compound, case, theory, ECN of Sn, average bond distance of Sn to its bonded neighbors [Å], ECN of Zr, average bond distance of Zr to its bonded neighbors [Å], ECN of O, average bond distance of O to its bonded neighbors [Å]
polar o-ZrO2 with 6.25% of the cations replaced by Sn, "(001) film, εxx = εyy = -2%, single SQS cell (Zr30Sn2O64)", r²SCAN+rVV10, 6.7, 2.108, 6.8, 2.131, 3.4, 2.128